Calculated properties

[r2SCAN+rVV10] ruthenium(0001)/single-layer WSSe (S side down): ideal work of separation (unrelaxed) = 1.39 J/m², interface distance d = 2.30 Å, WF of the contact = 5.16 eV, ΔE_vac on adding the sheet = -1.16 eV
[r2SCAN+rVV10] magnesium silicon arsenide (100) (I-42d)/cuprous oxide (111) (Pn-3m) junction: work of separation per unit area = 1.73 J/m², minimum interfacial distance = 1.66 Å, dipole-induced potential shift at the interface = 0.0429 eV
[r2SCAN+rVV10 with HSE06 band edges] 2D heterostructure tungsten diselenide/WSTe (remark: this method failed a lab check: barrier for holes): valence band step from WSe2 to WSTe = 0.569 eV
[r2SCAN+rVV10 with HSE06 band edges] scandium(0001)/single-layer indium monoselenide (remark: the sheet didn't stay whole; this method failed a lab check: a barrier's change between two contacts, against spectra): electron Schottky barrier = 0.941 eV, hole Schottky barrier = 1.47 eV